Simulation summary

Compound & Space group & Case & Method & Result & experimental value \\
\hline
AgCrS2 (silver chromium disulfide) & #160 & collinear AFM, moments changing sign from one (0001) plane to the next & GGA-PBEsol & density 5.351 g/cm³; mean distance to the nearest neighbour 2.372 Å & - \\
intermetallic NbRuAgAl & #216 & - & GGA-PBE & density 8.526 g/cm³; mean distance to the nearest neighbour 2.750 Å; lattice constant a 6.351 Å; mean distance from the Nb site to its 8 nearest neighbours 2.750 Å & - \\
CdCl2 (cadmium chloride) & #136 & - & r²SCAN & density 3.985 g/cm³; mean distance to the nearest neighbour 2.622 Å; lattice constant a 6.229 Å; lattice constant c 3.938 Å; mean distance from the Cd site to its 6 nearest neighbours 2.639 Å & CdCl2 (R-3m): density = 4.047 g/cm³ (298 K, specific gravity) \\
LuAuSn & F-43m & +0.8% uniaxial strain along [001] & GGA-PBE & density 11.07 g/cm³; mean distance to the nearest neighbour 2.881 Å; shortest distance from Sn to its first shell of neighbours 2.881 Å; longest distance from Sn to its first shell of neighbours 2.881 Å; mean transverse strain -0.256 % & - \\
cobalt iridium silicide CoIr2Si6 & #164 & - & GGA-PBE & density 7.676 g/cm³; mean distance to the nearest neighbour 2.384 Å; lattice constant a 3.953 Å; lattice constant c 9.779 Å; mean distance from the Ir site to its 8 nearest neighbours 2.466 Å & - \\
Cs2CaZnBr6 & Fm-3m & - & GGA-PBE & density 4.101 g/cm³; mean distance to the nearest neighbour 2.942 Å; lattice constant a 11.13 Å; mean distance from the Ca site to its 6 nearest neighbours 2.900 Å & - \\
Co2ZrTiO6 & R3 & - & GGA-PBE & density 5.306 g/cm³; mean distance to the nearest neighbour 1.985 Å; lattice constant a 5.227 Å; lattice constant c 14.01 Å; mean distance from the Co site to its 6 nearest neighbours 2.124 Å & - \\
manganese aluminum oxide MnAl3O6 & #146 & - & GGA-PBEsol & density 4.308 g/cm³; mean distance to the nearest neighbour 1.878 Å; lattice constant a 4.848 Å; lattice constant c 13.17 Å; mean distance from the Mn site to its 6 nearest neighbours 2.010 Å & - \\